lithium niobate-type TiMgO3 | PBEsol+U | mh* (harmonic average over directions): 1.966 mₑ
orthorhombic Pt3Mo in Pmmn, (100)-plane biaxial strain: +0.8% | PBEsol | V/N: 15.1 Å3/atom
trigonal VZrI6 in P-31m | revPBE0 (remark: not the ground state) | magnetization M: 0.38 μB/atom
rhombohedral CrSiTe3 in R-3, [1-100] axis strained uniaxially by +0.8% | PET-OMat-S+D3(BJ) (machine-learned potential) | lowest q = 0 optical phonon frequency ν_opt (minus sign if imaginary): 81.76 1/cm
rhombohedral Ga5P3AsSb in R3m | PET-MAD-S 1.6 (machine-learned potential) (remark: without LO-TO splitting) | ω_max(Γ): 372 1/cm
orthorhombic PbSrSb2O4Cl2 in Amm2 | PBEsol | ΘD (elastic): 266.6 K
CrAl5 in P6322 | SCAN+rVV10 | density of states within about 0.4 eV of the Fermi energy: 0.278 states/eV per atom
trigonal NiS2 in P-3m1, at the lattice parameters of NiSe2 | LDA | density of states within about 0.2 eV of the Fermi energy: 0.528 states/eV per atom | average electron speed at the Fermi level: 3.239 10⁵ m/s
tetragonal Zr4TeSe3 in I4mm | SevenNet-l3i5 (machine-learned potential) | arithmetic mean of the Voigt and Reuss shear moduli: 20.79 GPa | Young's modulus (Voigt–Reuss–Hill average): 51.97 GPa | largest normal-mode wavenumber at the simulation cell's Brillouin-zone center: 210.4 1/cm | excess enthalpy over a mechanical mixture of P4/nmm ZrSe and P4/nmm ZrTe: -7.647 meV/atom | Poisson's ratio (Voigt–Reuss–Hill average): 0.250 | longitudinal acoustic velocity (polycrystalline average): 3.160 km/s
orthorhombic Zn2MgSrF8 in Cmmm, (001)-plane biaxial strain: +1.6% | r2SCAN | V/N: 13.3 Å3/atom
GaAl4N2P3 in I-4m2, +0.8% biaxial strain in the (001) plane | SG4 | lowest q = 0 optical phonon frequency ν_opt (minus sign if imaginary): 84.63 1/cm
cubic SnMoNb6 in Pm-3 | PBEsol | V/N: 17.7 Å3/atom